First-principles data

When the (11-20) face of ScTe2Sb3Se in R3m (10.4 Å film) is calculated with DFT (PBE), the surface energy is 0.1 J/m².
We ran PET-OMat-S (machine-learned potential) on the (100) face of La3Sn7 in Cmmm (6.8 Å film) and found that its surface energy is 0.7 J/m².
We ran DFT (PBE) on the (010) face of PdNiGe2 in Pmn21 (16.7 Å film) and found that its surface energy is 1.4 J/m².
We ran PET-OMAD-S (machine-learned potential) on the (110) face of HfTaC2 in P4/mmm (11.3 Å film) and found that its surface energy is 1.7 J/m².
When the (100) surface of HfWO4 in Pmn21 (6.1 Å film) is calculated with DFT-LDA (remark: doubtful: it includes the strain energy of another functional's geometry), the surface energy is 1.4 J/m².
We ran BLYP on the (11-20) face of YAlO3 in R-3c (8.0 Å film) (remark: doubtful: it includes the strain energy of another functional's geometry) and found that its surface energy is 1.1 J/m².
When the (11-20) surface of Al2GaP2As in P3m1 (7.8 Å film) is calculated with r2SCAN meta-GGA, the surface energy is 0.9 J/m².
When the (110) face of Cd2Sn3O8 in C2/m (10.9 Å film) is calculated with DFT (PBEsol) (remark: doubtful: it includes the strain energy of another functional's geometry), the surface energy is 1.1 J/m².
When the (001) face of pyrite-type PtBi2 in Pa-3 (10.1 Å film) is calculated with MACE-MPA-0 (machine-learned potential), the surface energy is 0.4 J/m².
We ran r²SCAN+D4 on the (010) face of ordered Hg0.4Zn0.6S0.8Se0.2 in Imm2 (4.0 Å film) (remark: doubtful: it includes the strain energy of another functional's geometry) and found that its surface energy is 0.4 J/m².
When the (001) face of TaMo2 in Cmcm (11.2 Å film) is calculated with MACE-MPA-0 (machine-learned potential), the surface energy is 2.9 J/m².
When the (001) surface of Al4GeO8 in C2/m (15.2 Å film) is calculated with r2SCAN meta-GGA (remark: doubtful: it includes the strain energy of another functional's geometry), the surface energy is 1.7 J/m².
When the (10-10) face of NiAs-type CrSb (6.8 Å film) is calculated with DFT (PBE) (remark: doubtful: it includes the strain energy of another functional's geometry), the surface energy is 0.9 J/m².
When the (110) face of YScN2 in P4/mmm (16.6 Å film) is calculated with DFT (PBE), the surface energy is 0.9 J/m².
We ran MACE-MPA-0 (machine-learned potential) on the (11-20) face of ordered Hf0.5Zr0.5C in P-6m2 (6.7 Å film) and found that its surface energy is 2.6 J/m².
We ran DFT (PBEsol) on the (11-20) surface of MoWN2 in P-6m2 (8.5 Å film) and found that its surface energy is 2.1 J/m².
When the (001) face of MoSi in P213 (7.3 Å film) is calculated with r2SCAN meta-GGA (remark: doubtful: it includes the strain energy of another functional's geometry), the surface energy is 2.3 J/m².
When the (11-20) surface of Ti2NBr in P-6m2 (7.7 Å film) is calculated with DFT (PBE), the surface energy is 0.4 J/m².
When the (110) face of MgHf2N3I in P4/mmm (6.7 Å film) is calculated with DFT-LDA (remark: doubtful: it includes the strain energy of another functional's geometry), the surface energy is 1.2 J/m².
We ran PET-OMat-S (machine-learned potential) on the (100) surface of HfTiSi2 in Pmn21 (3.7 Å film) and found that its surface energy is 1.9 J/m².
We ran DFT-LDA on the (100) face of CaMnO3 in Pnma (8.0 Å film) (remark: not the ground state; doubtful: it includes the strain energy of another functional's geometry) and found that its surface energy is 1.4 J/m².
When the (110) face of TiAl4 in C2/m (9.0 Å film) is calculated with DFT (PBEsol) (remark: doubtful: it includes the strain energy of another functional's geometry), the surface energy is 1.5 J/m².
We ran r2SCAN meta-GGA on the (001) surface of HfTi4N5 in I4/m (4.3 Å film) (remark: doubtful: it includes the strain energy of another functional's geometry) and found that its surface energy is 1.6 J/m².
When the (100) face of ordered In0.4Ga0.6As in C2 (4.6 Å film) is calculated with DFT (PBEsol), the surface energy is 0.9 J/m².
When the (010) face of WTa2 in Fmmm (11.5 Å film) is calculated with DFT (PBEsol), the surface energy is 2.9 J/m².
When the (110) face of Ru2CoPtAl4 in P4/mmm (4.2 Å film) is calculated with PET-OMat-S (machine-learned potential), the surface energy is 1.9 J/m².
When the (11-20) surface of 9R-ZnS in R3m (5.8 Å film) is calculated with DFT-LDA, the surface energy is 0.7 J/m².
When the (11-20) surface of PtCoO2 in R-3m (4.2 Å film) is calculated with DFT (PBE) (remark: doubtful: it includes the strain energy of another functional's geometry), the surface energy is 1.7 J/m².
We ran DFT (PBEsol) on the (110) face of Rb2KScH6 in Fm-3m (6.5 Å film) (remark: doubtful: it includes the strain energy of another functional's geometry) and found that its surface energy is 0.2 J/m².
When the (10-10) face of TaN in P63/mmc (10.0 Å film) is calculated with vdW-DF-C09 (remark: doubtful: it includes the strain energy of another functional's geometry), the surface energy is 2.8 J/m².
We ran PET-MAD-S 1.6 (machine-learned potential) on the (110) face of fluorite CdF2 (5.6 Å film) and found that its surface energy is 0.8 J/m².
When the (001) face of Al (16.1 Å film) is calculated with SCAN, the surface energy is 1.1 J/m². Measurements on Al (Fm-3m) find a mean surface energy of 1.14 J/m² (at 23-32% of melting temperature, possibly oxidized surface, void annealing).